With DFT (r2SCAN), we obtain for Sr3CaS4 (Cmmm) a shear modulus of 37 GPa and an elastic modulus of 90 GPa.

Calculations on FeMg$_{2}$NdO$_{6}$ (Pc) with r2SCAN+U yield a shear modulus of 82 GPa and an elastic modulus of 207 GPa.

Calculations on CdAg$_{2}$SiTe$_{4}$ (I$\bar{4}$2m) with r2SCAN+rVV10 yield a shear modulus of 14 GPa and an elastic modulus of 38 GPa.

Calculations on SnTi$_{2}$O$_{6}$ (P$\bar{3}$1m) with DFT (r2SCAN) yield a shear modulus of 119.1 GPa and an elastic modulus of 303 GPa.

Calculations on V6O5F19 (Cm) with r2SCAN+U+rVV10 yield a shear modulus of 25 GPa and an elastic modulus of 59 GPa.

Calculations on ZnPdGd (P$\bar{6}$2m) with DFT (r2SCAN) yield a shear modulus of 28 GPa and an elastic modulus of 76 GPa.

Calculations on Bi$_{2}$Ca$_{3}$O (Cmcm) with r2SCAN+rVV10 yield a shear modulus of 26 GPa and an elastic modulus of 65 GPa.

Calculations on WC-type RuB with DFT (r2SCAN) yield a shear modulus of 193.2 GPa and an elastic modulus of 484 GPa.

Calculations on SrCaP2 (P-62m) with DFT (r2SCAN) yield a shear modulus of 33 GPa and an elastic modulus of 82 GPa.

With DFT (r2SCAN), we obtain for KSbO3-type Ir$_{3}$Bi$_{3}$O$_{11}$ a shear modulus of 60 GPa and an elastic modulus of 159 GPa.

Calculations on TiCeGe (I4/mmm) with DFT (r2SCAN) yield a shear modulus of 48 GPa and an elastic modulus of 119 GPa.

With r2SCAN+rVV10, we obtain for ZnLiNaTe$_{2}$ (P3m1) a shear modulus of 17 GPa and an elastic modulus of 42 GPa.

Calculations on TaHf$_{2}$Ge$_{2}$ (P4/mbm) with DFT (r2SCAN) yield a shear modulus of 104 GPa and an elastic modulus of 257 GPa.

With r2SCAN+U, we obtain for W$_{2}$CoYO$_{8}$ (P$\bar{1}$) a shear modulus of 70 GPa and an elastic modulus of 183 GPa.

Calculations on InNi$_{2}$Ge (P2$_{1}$/m) with r2SCAN+rVV10 yield a shear modulus of 51 GPa and an elastic modulus of 135 GPa.

With DFT (r2SCAN), we obtain for SnHfF$_{6}$ (Fm$\bar{3}$m) a shear modulus of 14 GPa and an elastic modulus of 39 GPa.

Calculations on WKSbO$_{6}$ (Ima2) with DFT (r2SCAN) yield a shear modulus of 66 GPa and an elastic modulus of 162 GPa.

Calculations on TiLiKF$_{6}$ (P312) with DFT (r2SCAN) yield a shear modulus of 15 GPa and an elastic modulus of 38 GPa.

Calculations on V$_{3}$ScO$_{9}$ (C2/c) with r2SCAN+U yield a shear modulus of 24 GPa and an elastic modulus of 57 GPa.

With DFT (r2SCAN), we obtain for SnGaNi (F$\bar{4}$3m) a shear modulus of 45 GPa and an elastic modulus of 118 GPa.

Calculations on Mn$_{2}$MgI$_{6}$ (P$\bar{3}$1m) with r2SCAN+U+rVV10 yield a shear modulus of 11 GPa and an elastic modulus of 27 GPa.

Calculations on SnSc$_{4}$S$_{2}$ (Cmcm) with DFT (r2SCAN) yield a shear modulus of 45 GPa and an elastic modulus of 116 GPa.

Calculations on V$_{4}$Zn$_{2}$O$_{9}$ (C2/c) with r2SCAN+U yield a shear modulus of 49 GPa and an elastic modulus of 126 GPa.

Calculations on MnCu$_{4}$S$_{4}$ (I$\bar{4}$2m) with DFT (r2SCAN) yield a shear modulus of 33 GPa and an elastic modulus of 88 GPa.

With DFT (r2SCAN), we obtain for NaCl-type CdSe a shear modulus of 34 GPa and an elastic modulus of 88 GPa. Experiment gives CdSe (P63mc) a shear modulus of 15.3 GPa and a Young's modulus of 42 GPa.

With r2SCAN+U, we obtain for V$_{4}$BaO$_{9}$ (P2/c) a shear modulus of 53 GPa and an elastic modulus of 132 GPa.

With r2SCAN+U, we obtain for CuB4O7 (Cmcm) a shear modulus of 144 GPa and an elastic modulus of 356 GPa.

With r2SCAN+U, we obtain for VCu$_{2}$Ba$_{2}$F$_{12}$ (P$\bar{1}$) a shear modulus of 21 GPa and an elastic modulus of 57 GPa.

Calculations on Zr$_{2}$Hf$_{2}$O (P4/mmm) with DFT (r2SCAN) yield a shear modulus of 77 GPa and an elastic modulus of 195 GPa.

With DFT (r2SCAN), we obtain for orthorhombic Zn$_{2}$BaAs$_{2}$ a shear modulus of 35 GPa and an elastic modulus of 87 GPa.

Calculations on Ti3O2 (R-3c) with DFT (r2SCAN) yield a shear modulus of 120 GPa and an elastic modulus of 304 GPa.

With DFT (r2SCAN), we obtain for KAlSi3O8 (P-1) a shear modulus of 31 GPa and an elastic modulus of 80 GPa. Experiment gives it a shear modulus of 28.1 GPa (microcline, single crystal, 298 K). Experiment gives KAlSi3O8 (orthoclase, C2/m) a Young's modulus of 63 GPa.